First-principles data

## Ag2ZnSiS4 (Pc)
r2SCAN results
mean atomic volume: 20.8 Å3/atom

## Lu₂GeO₅ (No. 36)
HSE06 results
calculated VBM–CBM gap: 4.03 eV

## MnMoN₂ (No. 29)
r2SCAN results
mean atomic volume: 10.6 Å3/atom

## RbMnO₂ (No. 62)
r2SCAN results
theoretical density: 4.09 g/cm^3
crystal binding energy relative to isolated atoms: 4.26 eV/atom
electronic DOS g(E_F): 0.08 per eV per atom

## Ca₃Ag (No. 62)
PBE results
total magnetic moment per atom: 0.00 μ_B/atom

## TiCoB3 (Imma)
r2SCAN results
total magnetic moment per atom: 0.01 μ_B/atom

## In(OH)₃·H₂O (No. 7)
r2SCAN+rVV10 results
theoretical density: 3.95 g/cm^3
signed distance to the hull of all other phases (positive above): 26 meV atom⁻¹
crystal binding energy relative to isolated atoms: 3.85 eV/atom

## FeNbBr6 (C2)
r2SCAN+U results
mean atomic volume: 31.1 Å3/atom

## CoMnSe₂ (No. 8)
r2SCAN+rVV10 results
theoretical density: 5.48 g/cm^3
signed distance to the hull of all other phases (positive above): 79 meV atom⁻¹
crystal binding energy relative to isolated atoms: 4.00 eV/atom

## NaLi(BF4)2 (R32)
HSE06 results
total magnetic moment per atom: 0.00 μ_B/atom

## YFeSi (P4/nmm), no spin
r2SCAN results
shear modulus G: 64 GPa
Young's modulus: 158 GPa

## LiScTl (No. 187)
r2SCAN results
shear modulus G: 32.6 GPa
Young's modulus: 81 GPa